At the optB86b-vdW on r²SCAN geometries level, K diffusing by the vacancy mechanism in TiRu (space group Pm-3m) (at a Ti lattice site with a paired Ti vacancy, rich limits bounded by the pure elements or by spontaneously forming vacancies, no competing compounds included) (remark: the same calculation in r2SCAN missed its lab check; may not be converged with the cell's size; an upper bound; diffusion in real samples may be far faster) shows a Q with thermal equilibrium vacancies (Ru-rich limit) of 4.53 eV and a Q with thermal equilibrium vacancies (Ti-rich limit) of 6.06 eV.

At the ωB97X-D3(BJ) level, the reaction of Mo(CH2CHCH2)4 with HCl to form Mo(CH2CHCH2)3Cl and CH3CHCH2 in the gas phase shows a reaction entropy ΔSr (298 K, 1 bar) of 80.1 J/(mol K) and a zero-point energy correction to the reaction enthalpy of 0.4 kJ/mol.